Calculated properties

At the r²SCAN level, an O atom (bonded to 3 In and 1 Ga; 3.98 Å from the defect) at interstitial H (charge +1; as a hydroxyl; nearest metals In at 2.5 Å, In at 2.5 Å, In at 2.7 Å, Zn at 3.0 Å and In at 3.3 Å) in a-In–Ga–Zn–O with cation ratio In:Ga:Zn = 2:1:2 (remark: not checked against measurements; a learned potential made the glass; without the cell's charged background, about 0.2 eV higher per unit of positive charge; with the core hole its sign may differ) shows an initial-state O 1s binding-energy shift (relative to its element's mean in the defect-free film) of -0.07 eV and an initial-state O 1s binding-energy shift (relative to the same atom without the defect) of 0.11 eV.